DFT results

intermediate of the gas-phase abstraction MoO2I2 + SiCl3 → MoO2I + SiCl3I, doublet, with both the old and the new bonds | ωB97X-D3(BJ) | Mo-I internuclear distance for the bond broken in going from reactants to products 2.73 Å | Mayer bond order of the reaction's scissile Mo–I bond 0.59 | Si-I bond distance (bond that forms during the reaction) 2.45 Å | Mayer bond index of the Si-I bond that the reaction creates 1.00
the gas-phase ligand exchange MoO2I2 + Zn(C2H5)2 → MoO2(C2H5)I + Zn(C2H5)I | ωB97X-D3(BJ) | bond length r(Mo–I) (reactant 1, reacting bond) 2.57 Å | Mayer bond order in reactant 1 of the Mo–I bond involved in the reaction 1.12 | Hirshfeld charge q_Mo in reactant 1 0.75 e | R_Zn–C (reacting bond in reactant 2) 1.96 Å | Zn-C Mayer BO (reacting bond, reactant 2) 0.97 | Hirshfeld charge at the Zn center of the second reactant 0.48 e
an intermediate of the gas-phase abstraction MoO2I2 + CH3 → MoO2I + CH3I, doublet, with both the old and the new bonds | ωB97X-D3(BJ) | Mo-I internuclear distance for the bond broken in going from reactants to products 2.69 Å | Mayer bond order of the reaction's scissile Mo–I bond 0.63 | C-I bond distance (bond that forms during the reaction) 2.12 Å | Mayer bond index of the C-I bond that the reaction creates 1.01
gas-phase reaction between MoO₂I₂ and SiH₃ yielding MoO₂I and SiH₃I by abstraction | ωB97X-D3(BJ) | bond length r(Mo–I) (reactant 1, reacting bond) 2.57 Å | Mayer bond order in reactant 1 of the Mo–I bond involved in the reaction 1.12 | Hirshfeld charge q_Mo in reactant 1 0.75 e